DFT results

crystal & symmetry & case & method & theoretical VBM–CBM gap [eV] \\
\hline
Ba-Au-Cu compound Ba$_2$AuCu & Amm2 & fixed Ca$_2$AuCu cell & LDA & 0.00 \\